PET-MAD, on a structure that it relaxed and DFT didn't run on rhombohedral Os₂Ir₂Pt [R3̄m], (0001) surface plane finished: H adsorption energy from a machine-learned potential (structure relaxed with the same potential) = -0.61 eV, N adsorption energy from a machine-learned potential (structure relaxed with the same potential) = -1.15 eV, E_ads(H) − E_ads(N) (MLIP relaxation and energies) = 0.53 eV
learned potential, on a structure that it relaxed and DFT didn't run on C15b Laves phase MgCu₄Sn, (100) surface plane finished: H adsorption energy from a machine-learned potential (structure relaxed with the same potential) = -0.30 eV, CH₃ adsorption energy from relaxation with a machine-learned potential = 0.60 eV, adsorption energy difference E_ads(H) − E_ads(CH₃) from MLIP relaxations = -0.90 eV
PET-MAD, on a structure that it relaxed and DFT didn't run on rhombohedral NiInGe [R3̄m], (0001) surface plane finished: H adsorption energy from a machine-learned potential (structure relaxed with the same potential) = -0.07 eV, CO adsorption energy from relaxation with a machine-learned potential = -0.79 eV, adsorption energy difference E_ads(H) − E_ads(CO) from MLIP relaxations = 0.72 eV
learned potential, on a structure that it relaxed and DFT didn't run on rhombohedral NiSnGe [R3̄m], (0001) surface plane finished: H adsorption energy from a machine-learned potential (structure relaxed with the same potential) = 0.23 eV, CO adsorption energy from relaxation with a machine-learned potential = -0.32 eV, adsorption energy difference E_ads(H) − E_ads(CO) from MLIP relaxations = 0.55 eV